Calculated properties

formula & symmetry & functional & calculated band gap [eV] \\
\hline
In1 N4 Sc2 Y1 & I4/mmm & HSE03 & 1.39 \\